Calculated properties

MnTi2O5 (space group Cmcm)
functional: r²SCAN
mass density: 4.09 g cm⁻³
formation energy ΔE_cp relative to the most competing phases: 13 meV/atom
atomisation energy per atom: 6.35 eV/atom

orthorhombic Al₆Ni₉Si₁₀ (space group Imm2, No. 44), neutral v_Ni center, Ni-rich
functional: GGA-PBEsol
defect formation enthalpy ΔH_f: 0.36 eV

monoclinic Zr₄MgO₉ (space group C2/m, No. 12)
functional: r²SCAN
average volume per atom: 11.8 A^3/atom

monoclinic Nb₄Zr₂Sc₄GeC₈ (space group P2/m, No. 10), Heᵢ center
functional: r²SCAN
total magnetic moment of the cell with one extra He atom relative to the pristine cell: 0.85 Bohr magnetons

KNa3GeNb2TeO12 (space group C2/m), temperature: 1200
functional: PET-MAD corrected by r2SCAN, by classical dynamics at 300 K
linear expansion coefficient α at 300 K from MD with a DFT-corrected force field: 9.2 ppm/K

tetragonal NiTaB₂(110) surface (space group I4₁/amd, No. 141)
functional: r²SCAN
surface energy σ: 2.90 J/m²

tetragonal Pd₂Lu (space group I4/mmm, No. 139)
functional: r²SCAN
heat of formation: -0.82 eV/atom

trigonal NiCoSb₂ (space group P-3m1, No. 164)
functional: r²SCAN
average volume per atom: 16.8 A^3/atom

CaMnC (space group P4/mmm)
functional: r²SCAN
highest magnetic moment on any atom: 3.02 Bohr magnetons
magnetic polarization J: 0.00 T
magnitude of the spin polarization at the Fermi level: 0.00 %
energy by which FM order is favored over the best competing order: -160 meV per magnetic atom

tetragonal La₂BaSe₄ (space group I-42d, No. 122)
functional: r2SCAN+rVV10
average volume per atom: 28.3 A^3/atom

monoclinic Sc₃₆NaAs₃₂Te₈ (space group C2/m, No. 12)
functional: r2SCAN+rVV10
heat of formation: -1.49 eV/atom

tetragonal Ag₂BaGeS₄ (space group I-42m, No. 121)
functional: DD-r2SCANH with spin-orbit coupling
excess of the smallest direct bandgap over the fundamental bandgap at the DD-r2SCANH level: 0.43 eV

monoclinic NbAcO₄ (space group P2₁/c, No. 14)
functional: r2SCAN+rVV10
mass density: 6.80 g cm⁻³
formation energy ΔE_cp relative to the most competing phases: 72 meV/atom
atomisation energy per atom: 7.06 eV/atom

CuSc5Hf2Ta8O32 (space group P2)
functional: HSE
computed band gap in the presence of spin-orbit coupling: 2.76 eV
mass density: 7.68 g cm⁻³
formation energy ΔE_cp relative to the most competing phases: 19 meV/atom

tetragonal Ba₂Na₂CsH₄I₂Cl (space group I4/mmm, No. 139)
functional: r²SCAN
mass density: 3.86 g cm⁻³
atomisation energy per atom: 2.84 eV/atom

Ba9Pd6O2 (space group R3), (0001) surface
functional: r²SCAN
surface energy σ: 0.49 J/m²